Crystal	Symmetry	Case	Functional	Remark	Result
pristine AlN (10-10) facet	-	surface N atom (bonded to 3 Al, and to Al of the adsorbate; 0.1 Å above the adsorbate-free surface's top heavy atom) beside reacted AlMe2(OiPr) (split into C4H10AlO (on Al and N) and CH3 (on Al)), adsorbed at an areal density of 0.59/nm²	r2SCAN on r2SCAN+rVV10 geometries	other products may be lower	ground-state QTAIM charge of N -2.38 e; final-state partial charge on N from Bader analysis, including the charge of the core hole -1.77 e
OH/H-terminated Si(100)-(2×1) (one of each per dimer, all OH on the same side of the dimer row)	-	N atom (in a molecule with no bond to the surface; bonded to H, N and C) of intact adsorbed benzotriazole, adsorbed at an areal density of 0.85/nm²	r2SCAN on r2SCAN+rVV10 geometries	the surface is metastable, as it has a lower form; less sure, as electrons probably drifted into a level that the hole pulls down	final-state partial charge on N from Bader analysis, including the charge of the core hole -1.02 e; ΔN_Bader of the adsorbate (core-hole state minus ground state, overestimates charge transfer) 0.12
h-boron nitride	-	pair made of a Mg atom occupying a B lattice site and a vacancy on the N sublattice (MgB–VN), at the measured lattice, charge 0, atom: N with 2 B at 1.37 to 1.40 Å and 1 Mg at 1.90 Å, 1.9 Å from the defect	r2SCAN	the vacancy's electrons may be shared out unevenly	N Bader charge q (ground state) -2.20 e; Bader charge difference Δq of N (defective minus pristine crystal) 0.02 e
beta-trisilicon tetranitride	P6₃/m, hexagonal	pair made of a Mg atom occupying a Si lattice site and a Mg atom occupying a Si lattice site (MgSi–MgSi), net charge -2 e	r2SCAN	-	atoms-in-molecules (AIM) charge of one nitrogen atom 1.4 Å from the defect's center -1.47 e; atoms-in-molecules (AIM) charge of one nitrogen atom 2.0 Å from the defect's center -2.30 e; N Bader charge averaged over 2 atoms of the type with the lower signed value among 2 types 2.6 Å from the defect center -2.29 e; net Bader charge of one nitrogen atom located 2.6 Å from the center of the defect, for the higher-valued of 2 kinds of site there -1.65 e; q_Bader(N) averaged over 2 atoms 3.0 Å from the defect center -2.29 e; atoms-in-molecules (AIM) charge of one nitrogen atom 3.2 Å from the defect's center -2.28 e
bare TiN(100)	-	surface N atom (bonded to 5 Ti, and to Ti of the adsorbate; level with the adsorbate-free surface's top heavy atom) beside intact adsorbed TiF4, coverage 0.86 per nm²	r2SCAN on r2SCAN+rVV10 geometries	-	ground-state QTAIM charge of N -1.76 e; final-state partial charge on N from Bader analysis, including the charge of the core hole -1.49 e
SiO₂(101) (α-cristobalite, single SiOH: 4.9 nm⁻²)	-	N atom (in C4H12NO3Si; bonded to H, C and Si; accepting an H bond from O, donating an H bond to O) of the adsorbed product of the step O-SiH2(NHtBu)* + O3 → O-SiH(NHtBu)(OOOH)* (earlier: SiH2(NHtBu)2 binds at O-H and loses NHtBu as tBuNH2), adsorbed at an areal density of 0.61/nm²	r2SCAN on r2SCAN+rVV10 geometries	the product may have lower forms	ground-state QTAIM charge of N -1.56 e; final-state partial charge on N from Bader analysis, including the charge of the core hole -1.37 e; ΔN_Bader of the adsorbate (core-hole state minus ground state, overestimates charge transfer) 0.16
wurtzite gallium(III) nitride	-	pair made of an In atom occupying a Ga lattice site and a vacancy on the Ga sublattice (InGa–VGa), net charge -3 e	r2SCAN	-	atoms-in-molecules (AIM) charge of one nitrogen atom 1.4 Å from the defect's center -1.54 e; atoms-in-molecules (AIM) charge of one nitrogen atom 2.3 Å from the defect's center -1.60 e; q_Bader(N) averaged over 2 atoms 2.6 Å from the defect center -1.58 e; q_Bader(Ga) averaged over 4 atoms 2.8 Å from the defect center 1.60 e; q_Bader(N) averaged over 2 atoms 3.3 Å from the defect center -1.62 e; q_Bader(Ga) averaged over 2 atoms 3.5 Å from the defect center 1.61 e
hydroxylated (001) face of anatase-phase TiO₂ bearing 4.7 terminal OH groups per square nanometer	-	N atom (bonded to 2 C and Hf, and to Ti of the surface; one of 2 alike) of intact adsorbed Hf(NMe2)4, adsorbed at an areal density of 0.78/nm²	r2SCAN on r2SCAN+rVV10 geometries	the real surface's full reconstruction is left out; at best metastable, as a reacted form is lower	ground-state QTAIM charge of N -1.26 e; final-state partial charge on N from Bader analysis, including the charge of the core hole -1.20 e; ΔN_Bader of the adsorbate (core-hole state minus ground state, overestimates charge transfer) 0.30
monoclinic ZrO2	P21/c	La on Zr's site next to N on O's site, charge 0, on the O site with 4 Zr at 2.15 to 2.27 Å, atom: N with 1 O at 1.52 Å, 3 Zr at 2.11 to 2.38 Å and 1 La at 2.48 Å, part of the defect	r2SCAN	-	N Bader charge q (ground state) -1.01 e